Compound, System, Functional, Remark, Result
c-Si, "copper interstitial defect (Cuᵢ), charge +1, atom: Si with 4 Si at 2.35 to 2.40 Å and 1 Cu at 2.41 Å, 2.4 Å from the defect", r2SCAN ΔSCF, such values missed their lab check; one k-point can split like atoms by about 0.3 eV; the frozen core may make Si's shifts 10 to 20% too large, core-level Si 2p binding-energy shift (relative to the perfect crystal) 0.52 eV; initial-state part of the Si 2p shift (relative to the perfect crystal) 0.55 eV; final-state (screening) part of the Si 2p shift (relative to the perfect crystal) -0.03 eV
OH⁻ attack on a SiH₂(OH)-SnH₃ cluster representing SiGeSn with Si–Sn bond rupture in aqueous medium, "3 further explicit waters, etchant at 1 mol/L, associative path", r2SCAN-D4/SMD//B3LYP-D4, this method missed its lab check, "Gibbs energy barrier at 25 °C (largest rise from the reactants or any minimum reached first) 55.5 kJ/mol; log10 of the Eyring rate per bond in s⁻¹ (25 °C, 1 mol/L of etchant) 3.1"
"Ti-doped β-Ga₂O₃ (C2/m, 4.17% of Ga sites substituted, 1.6×10²¹ cm⁻³)", "periodic array of neutral dopants, site beside 6 O, at the undoped r2SCAN lattice, site symmetry m, no spin-orbit coupling", DFT (r2SCAN), "not checked against measurements; dopant states pin the Fermi level, so the carrier count is an estimate", mean energy of the lowest majority-spin Ti d level in the conduction band (above the valence band edge) 3.33 eV; bottom of the lowest majority-spin Ti d level in the conduction band (above the valence band edge) 3.28 eV; top of the lowest majority-spin Ti d level in the conduction band (above the valence band edge) 3.36 eV; filling of the lowest majority-spin Ti d level in the conduction band 90 %; share on Ti of the lowest majority-spin Ti d level in the conduction band 87 %
gas-phase ion-pair formation e⁻ + SiCpCl3 → SiCl3⁻ + Cp⁺ + e⁻, -, PBE0-D3(BJ)//ωB97X-D3(BJ), not checked against measurements, thermochemical threshold energy at 0 K 8.51 eV